{"formula": "Mn5Si", "sg": "P4/mmm", "xc": "WC", "theoretical band gap [eV]": 0.00}
{"formula": "monoclinic Y3Cu9ZnGa5", "sg": "C2/m, monoclinic", "case": "short dopant–dopant distance", "xc": "HSE", "remark": "doubtful: it includes the strain energy of another functional's geometry", "interaction energy of the pair (negative for attraction) [eV]": 0.049}